Simulation summary

γ-molybdenum monocarbide (space group No. 187) by PET-OMat-S (machine-learned potential) → B0 347 GPa
SbAlO3 (space group No. 160) by AM05 → atomic volume 11 Å3/atom
NaAg2GeSi (space group No. 107) by DFT-PBEsol → electronic density of states near the Fermi level (within about 0.2 eV) 0.415 states/eV per atom
magnesium copper aluminum sulfide Mg2CuAlS4 (space group No. 121) by DFT-PBEsol → orientationally averaged effective hole mass (harmonic average) 1.133 m_0, G_VRH 23.65 GPa, Hill-averaged Young's modulus 63.90 GPa, single-crystal elastic constant C11 88.51 GPa, single-crystal elastic constant C12 62.10 GPa
Nb2Br7Cl (space group Cm) by DFT-HSE06 → theoretical direct gap Eg,dir 1.833 eV
Ir5CuAl4 intermetallic (space group No. 123) by DFT-r2SCAN → atomic volume 13 Å3/atom
Ni2AuZn intermetallic (space group No. 123), at 2.5 GPa by DFT-HSE06 (remark: doubtful: the cell isn't fully relaxed) → atomic volume 13 Å3/atom
Pt5CuP (space group P4/mmm), -1.5% biaxial strain in the (001) plane by r²SCAN-L → electronic density of states near the Fermi level (within about 0.2 eV) 0.689 states/eV per atom